Computed values

crystal & system & functional & remark & result \\
\hline
O penetration into Ru(10-11) & initial state: most stable surface site, final state: most stable subsurface site down to 2.15 Å, moving atom: the most weakly adsorbed of 10 O per cell (15.1 nm⁻²), others remain adsorbed & RPBE + harmonic transition-state theory on rescaled rev-vdW-DF2 geometries and vibrations & not checked against measurements; a lower route may have been missed; the highest saddle may be that of a move along the surface & log10 of the rate constant in s⁻¹ (200 °C) -12.9; log10 of the rate constant in s⁻¹ (300 °C) -8.4; log10 of the rate constant in s⁻¹ (400 °C) -5.2 \\
Hf2Si2O5N2 in the amorphous state & reaction Hf-O + H2 → Hf-H + H-O of one molecule with one Hf-O bond, at one 2.11 Å bond picked for a low product, with the attacked Hf bonded to 4 O and 2 N, and the leaving O to 3 Hf at angles of 91° and 122° to the bond & transition-state theory on r²SCAN+rVV10 & not checked against measurements; a learned potential made the glass; may be several orders of magnitude too high; the search is unsure in glasses with a metal; no tunnelling or back reaction & log10 of the rate constant in s⁻¹ (once the molecule is beside the bond, 25 °C) 5.2; log10 of the rate per bond in s⁻¹ (in equilibrium with the gas at 1 bar, 25 °C) -17.8 \\
outward B diffusion at ZrSi2(021) (Si-terminated) & a, b, c with c < a < b, 1.6 atoms of B per nm², segregation from the most stable site ≤ 2.58 Å deep to the most stable surface site & BEEF-vdW + harmonic transition-state theory on rescaled rev-vdW-DF2 geometries and vibrations & not checked against measurements; metastable, as a structure with a displaced host atom lies lower; the saddle leads to a state with a displaced host atom & log10 of the rate constant in s⁻¹ (200 °C) 8.5; log10 of the rate constant in s⁻¹ (300 °C) 9.3; log10 of the rate constant in s⁻¹ (400 °C) 9.8 \\
near-surface diffusion of N deeper into Co/Si-terminated CoSi(100) & initial state: most stable subsurface site down to 2.15 Å, final state: most stable site 2.15–4.3 Å deep, moving atom: the most weakly adsorbed of 4 N per cell (5.1 nm⁻²), others remain adsorbed & rev-vdW-DF2 + harmonic transition-state theory & not checked against measurements; magnetic, but relaxed without spin; the saddle leads to a state with another adatom moved & log10 of the rate constant in s⁻¹ (200 °C) -14.9; log10 of the rate constant in s⁻¹ (300 °C) -10.0; log10 of the rate constant in s⁻¹ (400 °C) -6.5 \\
inward diffusion of B at the Si/Ti-terminated C54-TiSi2(131) surface & axes a < b < c, 1.4 B atoms/nm², from its most stable site up to 2.15 Å deep to that 2.15 to 4.3 Å deep & BEEF-vdW + harmonic transition-state theory on rescaled rev-vdW-DF2 geometries and vibrations & not checked against measurements; the saddle leads to a state with a displaced host atom & log10 of the rate constant in s⁻¹ (200 °C) 0.0; log10 of the rate constant in s⁻¹ (300 °C) 2.3; log10 of the rate constant in s⁻¹ (400 °C) 3.9 \\
H migration toward the surface in the Mo/Si-terminated tetragonal MoSi2(110) slab & 1.9 H atoms/nm², from the most stable subsurface site within 2.15 Å of the surface to the most stable surface site, tunneling neglected & RPBE + harmonic transition-state theory on rescaled rev-vdW-DF2 geometries and vibrations & not checked against measurements & log10 of the rate constant in s⁻¹ (200 °C) 11.3; log10 of the rate constant in s⁻¹ (300 °C) 11.7; log10 of the rate constant in s⁻¹ (400 °C) 11.9 \\
H penetration into Mo(111) & H adlayer of 9.7 atoms nm⁻² (5 per cell), least tightly bound atom moving from its most stable site up to 2.15 Å deep into the most stable site between 2.15 and 4.3 Å deep, others staying on the surface, no tunneling & BEEF-vdW + harmonic transition-state theory on rescaled rev-vdW-DF2 geometries and vibrations & not checked against measurements & log10 of the rate constant in s⁻¹ (200 °C) 11.5; log10 of the rate constant in s⁻¹ (300 °C) 11.9; log10 of the rate constant in s⁻¹ (400 °C) 12.1 \\
outward B diffusion at Al3Ti(110) (Al-terminated) & B areal density 1.4 nm⁻², from the energetically preferred site 2.15–5 Å below the surface to that in the top 2.15 Å & BEEF-vdW + harmonic transition-state theory on rescaled rev-vdW-DF2 geometries and vibrations & not checked against measurements & log10 of the rate constant in s⁻¹ (200 °C) 0.7; log10 of the rate constant in s⁻¹ (300 °C) 2.8; log10 of the rate constant in s⁻¹ (400 °C) 4.3 \\
S penetration into Ta(110) & sulfur coverage 1.6 nm⁻², from the most favorable site on the surface to the most favorable one at most 2.15 Å beneath it & rev-vdW-DF2 + harmonic transition-state theory & not checked against measurements; the saddle leads to a state with a displaced host atom & log10 of the rate constant in s⁻¹ (200 °C) -23.1; log10 of the rate constant in s⁻¹ (300 °C) -17.0; log10 of the rate constant in s⁻¹ (400 °C) -12.6 \\